DFT results

Compound; Symmetry; Case; Method; Computed electronic band gap [eV]
BaSrCaMoO6; F-43m; -; EV93; 2.3
NbTa4; I4/mmm; keeping the NbW4 lattice; HSE06; 0.0
In2At3; I41/amd; -; HSE03; 0.0
ZrV3P2; I4mm; -; HSE06; 0.0
Rb3TaSeTe3; R3m; -; HSE06; 2.2
CsRbLiRhBr6; P3m1; -; GLLB-SC; 2.8
YGaO2S; P4mm; -; RS-DDH; 3.7
Mg2SSe; P-4m2; +2.4% uniaxial deformation along [001]; MGGAC; 4.1
Cu2HgSiS4; Pc; sheared by +3% between the [001] and [010] axes; CAM-B3LYP; 4.8
Ni6GeAs; P4/mmm; -; HSE12s; 0.0
Na6OS2; P-3m1; -; HSE06; 3.0
CaGa2S3Se; P1; -; r2SCANh; 4.0